Simulation summary

Compound  Symmetry  System  Method  Remark  Result
TaVC₂  P4/mmm  (110)-oriented surface, 4.3 Å film  r2SCAN+SOC  -  density of states within about 0.2 eV of the Fermi level 0.469 states/eV per atom
fluorite-type Ga₂Au  -  -  PBEsol+D3  -  density of states within about 0.2 eV of the Fermi level 0.304 states/eV per atom; mean Fermi velocity 11.26 10⁵ m/s
orthorhombic RuB₂  -  (100)-oriented surface, 7.1 Å film  PBEsol  -  density of states within about 0.2 eV of the Fermi level 0.297 states/eV per atom
CrCS  Pmn2₁  (100)-oriented surface, 7.2 Å film  LDA  doubtful: the cell's symmetry or starting geometry may have kept it from a lower structure  density of states within about 0.2 eV of the Fermi level 0.495 states/eV per atom
Al₄Cu₃  C2/m  (100)-oriented surface, 8.8 Å film  r²SCAN  doubtful  density of states within about 0.2 eV of the Fermi level 0.368 states/eV per atom
MoVH  Cm  (010)-oriented surface, 4.7 Å film  r²SCAN  -  density of states within about 0.2 eV of the Fermi level 0.828 states/eV per atom
CrB-type SrSi  Cmcm  (001)-oriented surface, 10.1 Å film  PBEsol  doubtful  density of states within about 0.2 eV of the Fermi level 0.350 states/eV per atom
PdNiSi2  P21/m  (110) surface, 8.6 Å film  r²SCAN  -  density of states within about 0.2 eV of the Fermi level 0.302 states/eV per atom
TiWAl4  Amm2  (010) surface, 9.6 Å film  PBE  -  density of states within about 0.2 eV of the Fermi level 0.665 states/eV per atom
ordered Hf₀.₈Zr₀.₂N  Immm  (010)-oriented surface, 6.8 Å film  PBE  doubtful  density of states within about 0.2 eV of the Fermi level 0.403 states/eV per atom
Ni₂CoSi₆  P-3m1  (10-10)-oriented surface, 9.9 Å film  r²SCAN  doubtful  density of states within about 0.2 eV of the Fermi level 0.309 states/eV per atom
PdSe2  Pa-3  (010) surface, 12.5 Å film  PW91  -  density of states within about 0.2 eV of the Fermi level 0.457 states/eV per atom